Calculated properties

reaction Co(acac)3* → Co(CH3C(O)CHC(CH2)O)(acac)2* + H* on Si-terminated CoSi2(111) precovered with 2.0 N(CH3)2 per nm², 1.49 nm² cell, acac: acetylacetonate by optB88-vdW//rev-vdW-DF2 (remark: the same calculation in rev-vdW-DF2 missed its lab check on clean surfaces' barriers) -> ETS − EIS, with the adsorbed reactant as initial state 1.47 eV, apparent activation energy relative to the gas-phase reactant 0.15 eV
reaction Si3H8* → SiH3SiH2SiH2* + H* on Si-terminated PtSi(011) (axes b < a < c) precovered with 3.8 CH3 per nm², surface cell area 1.58 nm² by optB88-vdW//rev-vdW-DF2 (remark: the same calculation in rev-vdW-DF2 missed its lab check on clean surfaces' barriers) -> ETS − EIS, with the adsorbed reactant as initial state 0.49 eV, Ea,rev (from separately adsorbed products) 1.76 eV, TS energy shift, covered minus clean surface, gas-referenced 0.03 eV
surface reaction Ir(CO)* ⟶ Ir* + CO* over Si-terminated IrSi (011) (b < a < c) bearing 15.3 Si per nm² of precoverage, surface cell area 1.57 nm² by RPBE//rev-vdW-DF2 (remark: the surface itself rearranges; the layer rearranges into a lower form than its reference; an adsorbed state may be short-lived; the barrier may be far too high, as the path may not begin at the reactant's lowest pose; the layer is metastable; only an estimate, as no saddle converged; the top lies below the separated reactants or products) -> ETS − EIS, with the adsorbed reactant as initial state 0.44 eV
reaction Rh(C2H4)2(Cp)* → Rh(cyclo[CCHCHCHCH])(C2H4)2* + H* on Rh(211) by rev-vdW-DF2 (remark: this method missed its lab check; an adsorbate's ring lies on the surface, and has nearly left its metal; the barrier may be far too high, as the path may not begin at the reactant's lowest pose; only an estimate, as no saddle converged) -> ETS − EIS, with the adsorbed reactant as initial state 0.45 eV
dissociation of adsorbed CH3CH2CH3 into adsorbed CH3CHCH3 and H on the Si/Ti-terminated Ti5Si3(0001) surface by optB88-vdW//rev-vdW-DF2 (remark: the same calculation in rev-vdW-DF2 missed its lab check; the program warned about an electronic state) -> ETS − EIS, with the adsorbed reactant as initial state 0.43 eV, apparent activation energy relative to the gas-phase reactant -0.08 eV
MoF6* → MoF5* + F* on the Si-terminated Mo5Si3(110) surface by RPBE//rev-vdW-DF2 (remark: the saddle is mainly another motion than the bond's breaking; further bonds break past the saddle) -> ETS − EIS, with the adsorbed reactant as initial state 0.59 eV, apparent activation energy relative to the gas-phase reactant -0.20 eV
the reaction Sc(acac)3* → Sc(acac)2* + acac* on Al/Sc-terminated Al3Sc(111) precovered with 15.3 Al per nm², 2.03 nm² cell, acac: acetylacetonate by rev-vdW-DF2 (remark: this method missed its lab check on clean surfaces' barriers; the surface itself rearranges; an adsorbed state may be short-lived; the barrier may be far too high, as the path may not begin at the reactant's lowest pose; DFT didn't follow the whole path) -> ETS − EIS, with the adsorbed reactant as initial state 0.64 eV
the reaction CH2CH(CH2)O* → CH2CH(CH)O* + H* on Pt(111) by RPBE//rev-vdW-DF2 -> ETS − EIS, with the adsorbed reactant as initial state 1.18 eV
reaction COH* → OH* + C* on Al-terminated D023-ZrAl3(110) by RPBE//rev-vdW-DF2 (remark: the top lies below the separated reactants or products) -> ETS − EIS, with the adsorbed reactant as initial state -0.04 eV
the reaction Al(CH3)I2* → Al(CH3)I* + I* on Al/Cu-terminated η2-CuAl(001) (axes b < c < a) by r²SCAN+rVV10//rev-vdW-DF2 (remark: the same calculation in rev-vdW-DF2 missed its lab check; the saddle has no imaginary mode on a rigid slab) -> ETS − EIS, with the adsorbed reactant as initial state 0.48 eV, apparent activation energy relative to the gas-phase reactant -1.90 eV
Ir(CH2CHCH2)3* → Ir(CH2CHCH2)2(CH2CCH2)* + H* on Ir(111) already carrying 5.0 × 10¹⁴ CH3C/cm², surface cell area 1.61 nm² by rev-vdW-DF2 (remark: this method missed its lab check on clean surfaces' barriers; the barrier may be too low, as DFT didn't follow the whole path) -> ETS − EIS, with the adsorbed reactant as initial state 0.40 eV, Ea,rev (from separately adsorbed products) 2.36 eV
the reaction Ru(EtCp)2* → Ru(EtCp)* + (EtCp)* on Ru(10-15) precovered with 1.2 (EtCp) per nm², 1.69 nm² cell by RPBE//rev-vdW-DF2 (remark: an adsorbate's ring lies on the surface, and has nearly left its metal; an adsorbed state may be short-lived; the barrier may be far too high, as the path may not begin at the reactant's lowest pose; the reactant is unbound in this method, so this means little) -> ETS − EIS, with the adsorbed reactant as initial state 0.33 eV
the reaction CH3CHCH3* → CH3CCH3* + H* on Al/Cu-terminated θ-CuAl2(101) by r²SCAN+rVV10//rev-vdW-DF2 (remark: the same calculation in rev-vdW-DF2 missed its lab check) -> ETS − EIS, with the adsorbed reactant as initial state 1.21 eV
the reaction Hf(N(CH3)2)CpN* → Hf(N(CH3)2)(Cp)* + N* on Hf/N-terminated HfN(100) by optB88-vdW//rev-vdW-DF2 (remark: the same calculation in rev-vdW-DF2 missed its lab check) -> ETS − EIS, with the adsorbed reactant as initial state 2.62 eV
H loss from AlH(N(CH3)3)* to form Al(N(CH3)3)* + H* on RuAl(110) (Al/Ru-terminated) by optB88-vdW//rev-vdW-DF2 (remark: the same calculation in rev-vdW-DF2 missed its lab check) -> ETS − EIS, with the adsorbed reactant as initial state 0.05 eV
Al(CH3)3* → Al(CH3)2* + CH3* on F-precovered, Al-terminated Al3Ti(110) (15.0 F/nm²), surface cell area 1.4 nm² by r²SCAN+rVV10//rev-vdW-DF2 (remark: the same calculation in rev-vdW-DF2 missed its lab check on clean surfaces' barriers; the surface itself rearranges; the layer has a lower arrangement that the search missed; the saddle has no imaginary mode on a rigid slab; may include a further rebuilding of the surface; the saddle is mainly another motion than the bond's breaking) -> ETS − EIS, with the adsorbed reactant as initial state 0.62 eV
surface reaction Mo((CH3)3CN)2Cl2(a) → Mo((CH3)3CN)2Cl(a) + Cl(a) on Mo(110) with a preadsorbed Zn density of 14.3 nm⁻², surface cell area 1.75 nm² by r²SCAN+rVV10//rev-vdW-DF2 (remark: the same calculation in rev-vdW-DF2 missed its lab check on clean surfaces' barriers; an adsorbed state may be short-lived) -> ETS − EIS, with the adsorbed reactant as initial state 0.01 eV
the reaction Ni(iPr-amd)2* → Ni(CH3CH(CH3)NC(CH2)NCH(CH3)CH3)(iPr-amd)* + H* on Ni/Si-terminated NiSi(111) precovered with 3.9 I per nm², 1.54 nm² cell, iPr-amd: N,N'-diisopropylacetamidinate by rev-vdW-DF2 (remark: this method missed its lab check on clean surfaces' barriers; the barrier may be too high, as the path starts above the reactants' lowest state) -> ETS − EIS, with the adsorbed reactant as initial state 1.79 eV, apparent activation energy relative to the gas-phase reactant 0.36 eV
reaction SiHC(CH3)(NCH3)2* → Me-amd* + SiH* on Co(0001), Me-amd: N,N'-dimethylacetamidinate by r²SCAN+rVV10//rev-vdW-DF2 (remark: the same calculation in rev-vdW-DF2 missed its lab check; its magnetic state may differ from rev-vdW-DF2's; the saddle has no imaginary mode on a rigid slab) -> ETS − EIS, with the adsorbed reactant as initial state 0.10 eV
the reaction SiH3CH3* → SiH2CH3* + H* on Si-terminated C54-TiSi2(111) precovered with 5.9 I per nm², 1.36 nm² cell by optB88-vdW//rev-vdW-DF2 (remark: the same calculation in rev-vdW-DF2 missed its lab check on clean surfaces' barriers; the layer has a lower arrangement that the search missed; the layer rearranges into a higher form than its reference, and a lower one may exist) -> ETS − EIS, with the adsorbed reactant as initial state 0.90 eV, apparent activation energy relative to the gas-phase reactant 0.45 eV
reaction Co(iPr-amd)2* → Co(CH3CH(CH2)NC(CH3)NCH(CH3)CH3)(iPr-amd)* + H* on Co/Si-terminated CoSi(100) precovered with 5.1 Cl per nm², 1.56 nm² cell, iPr-amd: N,N'-diisopropylacetamidinate by optB88-vdW//rev-vdW-DF2 (remark: the same calculation in rev-vdW-DF2 missed its lab check on clean surfaces' barriers; includes a transfer of charge that depends on the cell, and is probably overstated; the surface itself rearranges; the layer rearranges into a higher form than its reference, and a lower one may exist) -> ETS − EIS, with the adsorbed reactant as initial state 1.50 eV
reaction Mo((CH3)3CN)2(N(CH3)2)2* → Mo(CH3C(CH2)(CH3)N)((CH3)3CN)(N(CH3)2)2* + H* on Si-terminated tetragonal MoSi2(112) precovered with 1.8 (CH3)3CN per nm², surface cell area 1.65 nm² by optB88-vdW//rev-vdW-DF2 (remark: the same calculation in rev-vdW-DF2 missed its lab check on clean surfaces' barriers; the surface itself rearranges) -> ETS − EIS, with the adsorbed reactant as initial state 2.08 eV, apparent activation energy relative to the gas-phase reactant 0.24 eV
Al(C2H5)Cl* → Al(C2H5)* + Cl* on the Al-terminated NiAl(100) surface by RPBE//rev-vdW-DF2 -> ETS − EIS, with the adsorbed reactant as initial state 0.08 eV
Si2Cl6* → 2SiCl3* step on Si-terminated TaSi2(10-12) + 5.2 I/nm², surface cell area 1.53 nm² by RPBE//rev-vdW-DF2 (remark: only an estimate, as no saddle converged; the reactant is unbound in this method, so this means little) -> ETS − EIS, with the adsorbed reactant as initial state 2.18 eV